Computed values

Q: What does PBEsol give for a Zn-for-Al substitution (site 2 of 2) in defect chalcopyrite HgAl<sub>2</sub>S<sub>4</sub> (1/16 substitution)?
A: The calculated widest gap near the Fermi level is 2.029 eV and the calculated gap between filled and empty levels is 0.000 eV.

Q: What does SevenNet-l3i5 (machine-learned potential) give for the terbium yttrium ruthenium oxide Tb<sub>3</sub>Y<sub>2</sub>Ru<sub>2</sub>O<sub>12</sub> (C2/m)?
A: The bulk modulus is 158 GPa.

Task: estimate the r²SCAN result for Co<sub>8</sub>Ga<sub>7</sub>Ni intermetallic (Cmmm) (pair in the middle configuration).
Answer: density of states within about 0.4 eV of the Fermi level 0.666 states/eV per atom

Q: What does OFR2 give for Pt<sub>10</sub>LiPdAg<sub>4</sub> intermetallic (Cmmm) (remark: doubtful)?
A: The density of states within about 0.4 eV of the Fermi level is 0.848 states/eV per atom.

Q: What does HSE12s give for the platinum gallium silicide Pt<sub>6</sub>Ga<sub>8</sub>Si (R-3)?
A: The calculated band gap is 0.00 eV.

Task: estimate the PBEsol result for the (110) face of rubidium uranium gold telluride RbUAuTe<sub>3</sub> (Cmcm) (12.5 Å thick).
Answer: surface energy 0.44 J/m2

Q: What does PBEsol give for a Ge-for-Si substitution in ilmenite-type ZnSiO<sub>3</sub> (R-3) (25% Ge substitution)?
A: The calculated widest gap near the Fermi level is 3.479 eV and the calculated gap between filled and empty levels is 3.479 eV.

Task: estimate the rVV10 result for a neutral Mo-on-W antisite in niobium tungsten molybdenum sulfide NbW<sub>2</sub>MoS<sub>8</sub> (Imm2) (24-atom supercell).
Answer: density of states within about 0.4 eV of the Fermi level 0.310 states/eV per atom